Simulation summary

Q: What does r2SCAN+rVV10 give for a shorted capacitor of polar (Pca21) Hf0.5Zr0.5O2 (001) between Ti-ended TiN(111) electrodes (8 cation planes thick, ordered alloy, rock-salt TiN strained to fit the film, abrupt single-domain model, polarization counted from cubic fluorite, polarized from bottom to top, with one O vacancy between cation planes 4 and 5 from the bottom, on a site that is fourfold in the bulk, one per 79 Å², neutral cell, planes counted from the interface that the polarization points away from) (remark: not checked against measurements; the film became distorted at an interface)?
A: The band shift due to the defect at cation plane 7, relative to E_F is -0.01 eV and the band shift due to the defect at cation plane 8, relative to E_F is 0.00 eV.

Q: What does r2SCAN+rVV10 give for a zero-bias MIM junction of FE Hf0.5Zr0.5O2(001) (Pca2_1) with Mo(110) on both sides (8 cation planes thick, ordered alloy, bcc Mo strained to fit the film, abrupt single-domain model, polarization counted from cubic fluorite, polarized from bottom to top, with one O vacancy between cation planes 6 and 7 from the bottom, on a site that is fourfold in the bulk, one per 79 Å², neutral cell, planes counted from the interface that the polarization points away from) (remark: not checked against measurements)?
A: The band shift due to the defect at cation plane 7, relative to E_F is 0.08 eV and the band shift due to the defect at cation plane 8, relative to E_F is 0.02 eV.

Task: estimate the r2SCAN+rVV10 result for (001)-oriented polar orthorhombic Hf0.5Zr0.5O2 (space group Pca2_1) between short-circuited oxygen-terminated RuO2(100) electrodes (8 cation planes thick, ordered alloy, rutile RuO2 strained to fit the film, abrupt single-domain model, polarization counted from cubic fluorite, polarized from bottom to top, with one O moved from the film's outermost layer into the electrode at the bottom interface, one per 79 Å², neutral cell, planes counted from the interface that the polarization points away from) (remark: not checked against measurements; the film became distorted at an interface).
Answer: band shift due to the defect at cation plane 7, relative to E_F -0.15 eV and band shift due to the defect at cation plane 8, relative to E_F -0.07 eV

Q: What does r2SCAN+rVV10 give for the short-circuited WSi2/o-Hf0.5Zr0.5O2/WSi2 heterostructure (polar Pca2_1 phase, Si-terminated electrodes, all layers (001)-oriented) (8 cation planes thick, ordered alloy, tetragonal WSi2 strained to fit the film, abrupt single-domain model, polarization counted from cubic fluorite, polarized from bottom to top, with one O moved from the film's outermost layer into the electrode at the top interface, one per 53 Å², neutral cell, planes counted from the interface that the polarization points away from) (remark: not checked against measurements)?
A: The band shift due to the defect at cation plane 7, relative to E_F is -0.47 eV and the band shift due to the defect at cation plane 8, relative to E_F is -0.13 eV.